Simulation summary

According to DFT-r2SCAN, a Ga atom (bonded to 4 O; 3.05 Å from the defect) at interstitial H (charge +1; as a hydroxyl; nearest metals Ga at 2.4 Å, Ga at 2.5 Å, Ga at 2.5 Å, Zn at 3.0 Å and Ga at 3.1 Å) in amorphous Ga-Zn oxide (Ga:Zn = 5:1) (remark: not checked against measurements; a learned potential made the glass; without the cell's charged background, about 0.2 eV higher per unit of positive charge; with the core hole its sign may differ) has an initial-state Ga 1s core-level binding energy shift relative to the Ga average in the defect-free film of -0.20 eV and an initial-state Ga 1s core-level shift (CLS) from the same atom's binding energy in the pristine structure of 0.20 eV.

According to DFT-r2SCAN, a Ga atom (bonded to 4 O; 3.54 Å from the defect) at an O vacancy (charge 0; the missing O was bonded to 3 Ga; nearest metals Ga at 1.4 Å, Ga at 1.6 Å, Ga at 2.0 Å, Zn at 3.4 Å and Ga at 3.5 Å) in amorphous GaZnO_x (Ga/Zn = 2/1) (remark: not checked against measurements; a learned potential made the glass; with the core hole its sign may differ) has an initial-state Ga 1s core-level binding energy shift relative to the Ga average in the defect-free film of 0.11 eV and an initial-state Ga 1s core-level shift (CLS) from the same atom's binding energy in the pristine structure of 0.02 eV.